At the rev-vdW-DF2 level, a 5-layer stack of WSe2 in AbA BaB AcA CbC BcB stacking (sites lettered from the bottom, anions in capitals) (remark: not checked against measurements) shows a calculated band gap E_g of 1.02 eV.